Simulation summary

compound & space group & case & method & remark & result \\
\hline
SeOCl$_{2}$ & No. 11 & external pressure of 0.5 GPa & HSE06+D3(BJ) & - & computed minimum direct band gap 4.363 eV; median photon energy of the optical transitions 7.814 eV \\
ordered Ga$_{0.375}$Al$_{0.625}$P$_{0.875}$As$_{0.125}$ & No. 160 & (0001) plane strained biaxially by +1.5% & HSE06 & - & out-of-plane strain normal to (0001) -0.635 % \\
In3Sc2P5 & R-3m & - & LDA & - & computed band-gap energy 0.00 eV \\
GdScP$_{2}$ & No. 166 & - & HSE06 & doubtful: it includes the strain energy of another functional's geometry & E$_{form}$ -1.68 eV atom⁻¹ \\
FeIr$_{4}$Zn$_{2}$Sn & No. 123 & - & PBEsol+SOC & - & mean density of states in a window of roughly ±0.2 eV centred on E$_{F}$ 0.270 states/eV per atom; highest spin moment of any atom 3.136 Bohr magnetons; largest absolute orbital contribution to an atom's magnetic moment 0.083 Bohr magnetons \\
C4H12Br4FeP & F-43m & -1% biaxial strain in the (001) plane & TASK & - & highest spin moment of any atom 3.989 Bohr magnetons \\
ordered Mn$_{2}$Ga$_{0.5}$Al$_{0.5}$ & No. 65 & - & SevenNet-l3i5 (machine-learned potential) & doubtful: it relaxed to a cell whose proportions differ from the given one's by over 8% & lowest Γ-point phonon frequency excluding acoustic modes (imaginary reported as negative) 99.02 cm-1 \\
CS2 & P42/mnm & at 1.5 GPa & LDA & - & atomic volume 20.4 Å³ per atom \\
CdZn7 & Fm-3m & - & r2SCAN & - & mean density of states in a window of roughly ±0.2 eV centred on E$_{F}$ 0.305 states/eV per atom \\
GaBi & No. 87 & external pressure of 4 GPa & PBEsol & - & mean density of states in a window of roughly ±0.2 eV centred on E$_{F}$ 0.449 states/eV per atom \\
CsMnFeCl$_{6}$ & No. 149 & - & r2SCAN & not the ground state & highest spin moment of any atom 4.438 Bohr magnetons \\
IrSb & No. 186 & - & r2SCAN & - & computed band-gap energy 0.00 eV \\
Sc$_{3}$InO & No. 221 & +1.5% strain applied along the [111] axis & PBEsol & - & mean density of states in a window of roughly ±0.2 eV centred on E$_{F}$ 0.645 states/eV per atom; E$_{strain}$ 1.996 meV per atom; longitudinal stress in uniaxial tension (+) or compression (−) 2.560 GPa \\
BaIrRhO$_{6}$ & No. 149 & external pressure of 2 GPa & r2SCAN & doubtful: the average over energy may be far from the value at the Fermi level itself, and can even change the other way & mean density of states in a window of roughly ±0.2 eV centred on E$_{F}$ 0.479 states/eV per atom \\
Li2SrGeSe4 & I-42m & at 2 GPa & r2SCAN & - & threshold energy for strong absorption (10 per micrometer) 3.261 eV; reflectance at 589 nm 20.14 %; 589 nm refractive index 2.628; extinction coefficient at 589 nm 0.006; 193 nm refractive index 2.075; extinction coefficient at 193 nm 1.944 \\
HfZr$_{2}$Mg$_{3}$ & No. 139 & - & rMS-RPBEl & - & mean density of states in a window of roughly ±0.4 eV centred on E$_{F}$ 0.704 states/eV per atom \\